peroxide-type STH defect (q = +2) in a-InGaZnO4 (3 K/ps quench), on atoms within a few Å of an O site at the top of the valence band, originally bonded to Ga at 1.86 Å, Zn at 2.01 Å, Ga at 2.08 Å, Zn at 2.16 Å by HISS (remark: a learned potential made the glass; not checked against measurements, and a related check on crystals missed; one site in one model; includes a lasting rearrangement of the glass) => (0/2+) defect level below the bottom of the conduction band 2.33 eV, (0/2+) defect level above the top of the valence band 1.15 eV